DFT results

Compound & System & Theory & Remark & Stable charge with the Fermi level at the VBM of orthorhombic HfO2 [e] & Stable charge with the Fermi level at the CBM of orthorhombic HfO2 [e] \\
\hline
interstitial O near the interface of orthorhombic HfO2(100) on amorphous SiO2 & 5.6 Å into the orthorhombic HfO2 from interface 2, bonded to 3 Hf + 1 O at charge 0, bonded to 3 Hf at charge -2 & TASK & one site in one model; shallow levels aren't counted & 0.00 & -2 \\